Simulation summary

Task: estimate the r²SCAN+rVV10 result for SnHf<sub>3</sub>O<sub>8</sub> (space group P2, no. 3).
Answer: flatness of the equilibrium shape 1.106, share of the equilibrium shape on its main form of face 32 % and sphericity of the equilibrium shape 0.93

Q: What does HSE06 give for RuCoSrO<sub>5</sub> (space group C2/c, no. 15)?
A: The volume is 13 Å³/atom.

Q: What does HSE06 give for Cu<sub>2</sub>BaTe<sub>2</sub> (space group Pnma, no. 62)?
A: The calculated least direct gap is 1.23 eV and the calculated band gap with spin-orbit coupling is 1.05 eV.

Q: What does r2SCAN give for Hg<sub>2</sub>GeSiP<sub>4</sub> (space group I-4, no. 82)?
A: The density is 5.98 g/cm³, the energy above competing phases is 5 meV/atom and the cohesive energy is 2.94 eV/atom.